First-principles data

## rhombohedral perovskite LaAlO₃, vacant La site, lowest-energy configuration for each charge state
HSE06 results
remark: not checked against measurements
(2−/3−) thermodynamic transition level above the valence band edge: 0.79 eV